Computed values

r2SCAN, quasi-harmonic to first order gives LiNbO3-type ZnSnO$_{3}$ (R3c) a coefficient of linear thermal expansion parallel to c at 300 K from DFT with the r2SCAN functional of 8.7 ×10⁻⁶ K⁻¹.

r2SCAN+rVV10, quasi-harmonic to first order gives Bi$_{6}$WO$_{12}$ (R$\bar{3}$) a coefficient of linear thermal expansion parallel to c at 300 K from DFT with the r2SCAN functional of 13.1 ×10⁻⁶ K⁻¹.